polar o-phase (Pca21) Hf$_{0.5}$Zr$_{0.5}$O$_2$(001) with ZrN(110) top and bottom contacts shorted together, thickness 8 cation planes, ordered alloy, rock-salt ZrN strained to the film's in-plane lattice, abrupt single-domain, P relative to the cubic fluorite reference, cation planes counted from the interface P points away from / r2SCAN+rVV10 (remark: not checked against measurements; the electrode is strained by up to 6.4%; an electrode reconstructed) / out-of-plane polar cation-anion offset in cation plane 2: 0.24 Å / out-of-plane polar cation-anion offset in cation plane 3: 0.28 Å / out-of-plane polar cation-anion offset in cation plane 4: 0.27 Å / out-of-plane polar cation-anion offset in cation plane 5: 0.28 Å / out-of-plane polar cation-anion offset in cation plane 6: 0.27 Å / out-of-plane polar cation-anion offset in cation plane 7: 0.22 Å
zero-bias MIM junction of FE Hf$_{0.5}$Zr$_{0.5}$O$_2$(001) (Pca2_1) with W(110) on both sides, 8 cation planes thick, ordered alloy, bcc W strained to fit the film, abrupt single-domain model, polarization counted from cubic fluorite, with Mo in place of the metal of the electrode's first plane at its top interface, polarized away from the top interface, planes counted from the interface that the polarization points away from / r2SCAN+rVV10 (remark: not checked against measurements) / out-of-plane polar cation-anion offset in cation plane 2: 0.29 Å / out-of-plane polar cation-anion offset in cation plane 3: 0.30 Å / out-of-plane polar cation-anion offset in cation plane 4: 0.31 Å / out-of-plane polar cation-anion offset in cation plane 5: 0.31 Å / out-of-plane polar cation-anion offset in cation plane 6: 0.31 Å / out-of-plane polar cation-anion offset in cation plane 7: 0.31 Å
polar o-phase (Pca21) ZrO$_2$(001) with RhAl(110) top and bottom contacts shorted together, 8 cation planes thick, CsCl-type RhAl strained to fit the film, abrupt single-domain model, polarization counted from cubic fluorite, polarized from bottom to top, with one O moved from the film's outermost layer into the electrode at the bottom interface, one per 80 Å², neutral cell, planes counted from the interface that the polarization points away from / r2SCAN+rVV10 (remark: not checked against measurements; the moved atom left the layer that it was put in) / out-of-plane polar cation-anion offset in cation plane 2: 0.32 Å / out-of-plane polar cation-anion offset in cation plane 3: 0.33 Å / out-of-plane polar cation-anion offset in cation plane 4: 0.33 Å / out-of-plane polar cation-anion offset in cation plane 5: 0.33 Å / out-of-plane polar cation-anion offset in cation plane 6: 0.34 Å / out-of-plane polar cation-anion offset in cation plane 7: 0.35 Å
polar Pca2_1 Hf$_{0.5}$Zr$_{0.5}$O$_2$(001) slab between the Ti faces of two TiN(111) electrodes shorted together, 8 cation planes thick, ordered alloy, rock-salt TiN strained to fit the film, single domain, polarization counted from cubic fluorite, with Ge in place of all the outermost cations at its top interface, polarized toward the top interface, planes counted from the interface that the polarization points away from / r2SCAN+rVV10 (remark: not checked against measurements; an interface reacted) / out-of-plane polar cation-anion offset in cation plane 2: 0.30 Å / out-of-plane polar cation-anion offset in cation plane 3: 0.31 Å / out-of-plane polar cation-anion offset in cation plane 4: 0.32 Å / out-of-plane polar cation-anion offset in cation plane 5: 0.32 Å / out-of-plane polar cation-anion offset in cation plane 6: 0.32 Å / out-of-plane polar cation-anion offset in cation plane 7: 0.34 Å
zero-bias MIM junction of FE ZrO$_2$(001) (Pca2_1) with Mo(110) on both sides, 8 cation planes thick, bcc Mo strained to fit the film, abrupt single-domain model, polarization counted from cubic fluorite, with 1/2 F added for each outermost cation at its top interface, polarized toward the top interface, planes counted from the interface that the polarization points away from / r2SCAN+rVV10 (remark: not checked against measurements) / out-of-plane polar cation-anion offset in cation plane 2: 0.28 Å / out-of-plane polar cation-anion offset in cation plane 3: 0.29 Å / out-of-plane polar cation-anion offset in cation plane 4: 0.29 Å / out-of-plane polar cation-anion offset in cation plane 5: 0.29 Å / out-of-plane polar cation-anion offset in cation plane 6: 0.30 Å / out-of-plane polar cation-anion offset in cation plane 7: 0.29 Å
zero-bias MIM junction of FE Hf$_{0.5}$Zr$_{0.5}$O$_2$(001) (Pca2_1) with Cr(110) on both sides, 8 cation planes thick, ordered alloy, bcc Cr strained to fit the film, abrupt single-domain model, polarization counted from cubic fluorite, planes counted from the interface that the polarization points away from / r2SCAN+rVV10 (remark: not checked against measurements; the electrode is strained by up to 5.4%) / out-of-plane polar cation-anion offset in cation plane 2: 0.28 Å / out-of-plane polar cation-anion offset in cation plane 3: 0.30 Å / out-of-plane polar cation-anion offset in cation plane 4: 0.30 Å / out-of-plane polar cation-anion offset in cation plane 5: 0.31 Å / out-of-plane polar cation-anion offset in cation plane 6: 0.31 Å / out-of-plane polar cation-anion offset in cation plane 7: 0.32 Å
polar Pca2_1 ZrO$_2$(001) slab between the Ti faces of two TiN(111) electrodes shorted together, 8 cation planes thick, rock-salt TiN strained to fit the film, abrupt single-domain model, polarization counted from cubic fluorite, with 1/2 O removed and 1/2 F added for each outermost cation at its top interface, polarized away from the top interface, planes counted from the interface that the polarization points away from / r2SCAN+rVV10 (remark: not checked against measurements) / out-of-plane polar cation-anion offset in cation plane 2: 0.25 Å / out-of-plane polar cation-anion offset in cation plane 3: 0.26 Å / out-of-plane polar cation-anion offset in cation plane 4: 0.26 Å / out-of-plane polar cation-anion offset in cation plane 5: 0.26 Å / out-of-plane polar cation-anion offset in cation plane 6: 0.25 Å / out-of-plane polar cation-anion offset in cation plane 7: 0.23 Å
metal-ferroelectric-metal stack of (001)-oriented Pca2_1 Hf$_{0.5}$Zr$_{0.5}$O$_2$ and Si-terminated CoSi$_2$(001) at zero bias, 8 cation planes thick, ordered alloy, fluorite-type CoSi2 strained to fit the film, abrupt single-domain model, polarization counted from cubic fluorite, with 1/2 H added for each outermost cation at its top interface, polarized toward the top interface, planes counted from the interface that the polarization points away from / r2SCAN+rVV10 (remark: not checked against measurements; the electrode is strained by up to 5.1%) / out-of-plane polar cation-anion offset in cation plane 2: 0.27 Å / out-of-plane polar cation-anion offset in cation plane 3: 0.27 Å / out-of-plane polar cation-anion offset in cation plane 4: 0.27 Å / out-of-plane polar cation-anion offset in cation plane 5: 0.27 Å / out-of-plane polar cation-anion offset in cation plane 6: 0.27 Å / out-of-plane polar cation-anion offset in cation plane 7: 0.26 Å